First-principles data

Ti3VC2Sn2 (P3m1) by DFT-PBEsol => ΔEf -0.7 eV atom⁻¹
tetragonal MgScNS (P4/mmm, No. 123) by DFT-HSE06 => V/N 14 Å^3/atom
cubic ZrRuFeSn (F-43m, No. 216) by DFT-PBEsol => average DOS within approximately ±0.2 eV of the Fermi level 0.176 states/eV per atom, mean carrier speed at the Fermi energy 2.049 10⁵ m/s, G_VRH 102.9 GPa, Hill-averaged Young's modulus 263.5 GPa, elastic stiffness coefficient c11 337.8 GPa, elastic stiffness coefficient c12 130.9 GPa
hexagonal KLiTe (P63/mmc, No. 194) by DFT-PBEsol => static k value 9
InGaAl2N4 (Amm2), -1.5% biaxial strain in the (001) plane, other dimensions held by r²SCANh => calculated lowest direct band-gap energy E_dir 2.964 eV
cubic Ba2AuCu (Fm-3m, No. 225), on the lattice of Ca2AuCu by SCAN => calculated bandgap 0.0 eV
A15 Ta3Au (Pm-3n), -0.5% uniaxial strain along [001] by MACE-MPA-0 (machine-learned potential) => lowest optical-branch frequency at the BZ center (negative for an imaginary mode) 52.93 cm⁻¹
half-Heusler LiZnAs, +2% uniaxial strain along [110], other dimensions held by SevenNet-l3i5 (machine-learned potential) => energy difference ΔE with respect to the unstrained lattice 2.099 meV per atom, uniaxial stress (tension positive) 1.861 GPa
tetragonal AgCu8 (I4/mmm, No. 139), +2.4% biaxial strain in the (001) plane by PET-OMAD-S (machine-learned potential) (remark: without LO-TO splitting) => highest optical phonon frequency at Γ 249 cm⁻¹
tetragonal TiPd7 (I4/mmm, No. 139), -1.2% biaxial strain in the (100) plane by DFT-PBEsol => lowest optical-branch frequency at the BZ center (negative for an imaginary mode) 108.5 cm⁻¹
SnPtTe4 (Imma) by PET-OMAD-S (machine-learned potential) => lowest optical-branch frequency at the BZ center (negative for an imaginary mode) 29.69 cm⁻¹
rhombohedral Hf3Al2B4 (R32, No. 155), +1.6% uniaxial strain along [1-100], other dimensions held by DFT (LDA) => average DOS within approximately ±0.2 eV of the Fermi level 0.125 states/eV per atom, energy difference ΔE with respect to the unstrained lattice 3.440 meV per atom, uniaxial stress (tension positive) 5.714 GPa
monoclinic Sb3GaSe3STe2 (Cm, No. 8) by rVV10 => ΔEf -0.3 eV atom⁻¹
tetragonal Ba2Hg (I4/mmm, No. 139) by DFT-HSE06 => lowest optical-branch frequency at the BZ center (negative for an imaginary mode) 54.03 cm⁻¹
monoclinic Sn5S2Te3 (C2/m, No. 12), on the lattice of Ge5S2Te3 by DFT-PBEsol (remark: without LO-TO splitting) => highest optical phonon frequency at Γ 251 cm⁻¹
monoclinic In3Ga2P2Sb3 (C2, No. 5), +0.8% biaxial strain in the (010) plane by DFT-r2SCAN => lowest optical-branch frequency at the BZ center (negative for an imaginary mode) 61.83 cm⁻¹
cubic AgNiP (F-43m, No. 216) by DFT-r2SCAN => V/N 15 Å^3/atom
LaAuZnGa2 (I-4m2) by OFR2 => average DOS within approximately ±0.2 eV of the Fermi level 0.365 states/eV per atom
tetragonal LaSc2Al3 (P4/mmm, No. 123) by rMS-RPBEl => V/N 22 Å^3/atom
orthorhombic ZrSi3C4 (Amm2, No. 38) by GFN1-xTB (tight binding) => V/N 12 Å^3/atom
ZnNi2AuN (P4/mmm) by DFT-PBEsol => B0 196 GPa
hexagonal CaVB4 (P6/mmm, No. 191), on the lattice of CaNbB4 by DFT-r2SCAN => mean distance to the closest neighbouring atom 2.064 angstrom, ⟨d⟩ from the V site to its 12 NNs 2.372 angstrom
tetragonal BaAgGa (P4/nmm, No. 129) by DFT-r2SCAN => mass per unit volume 6.045 g/cm³, mean distance to the closest neighbouring atom 2.962 angstrom, cell parameter a 4.659 angstrom, c lattice constant 7.972 angstrom, ⟨d⟩ from the Ga site to its 4 NNs 2.716 angstrom
tetragonal V4ReCu3As4 (I4mm, No. 107) by HSEsol => average DOS within approximately ±0.4 eV of the Fermi level 0.364 states/eV per atom